Simulation summary

Within r2SCAN meta-GGA, an N vacancy in a TaN(001)–a-Al2O3–TaN(001) sandwich containing 4.8 surplus O atoms per nm² (within the electrode, d = 4.4 Å from interface 1, site with 6 Ta bonds, 8.0×10¹³ cm^-2) (remark: one site in one model; not checked against measurements) is found to have a defect formation energy for electrons exchanged with the electrode Fermi level, with respect to N2 molecules of 0.08 eV.
an O vacancy in a stack of amorphous Al2O3 between TiN(001) electrodes with 5.2 more O per nm² (5.9 Å from the electrode's outer plane at interface 1, in the amorphous Al2O3, at a site bonded to 3 Al, 8.6×10¹³ per cm²) was studied in HSE06 hybrid DFT (remark: one site in one model; includes a wider rearrangement of the stack; a lone defect's would differ; not checked against measurements), where its defect formation energy for electrons exchanged with the electrode Fermi level, with respect to O2 molecules equals 5.15 eV, its scavenging energy for moving this site's O to an interstitial site inside the electrode (negative = favourable) equals 6.88 eV, its energy cost of moving oxygen from this site into an existing nitrogen vacancy in the electrode (negative when favourable) equals 0.69 eV and its energy change on moving this site's O atom to the closer interface (negative if energetically favorable) equals 3.14 eV.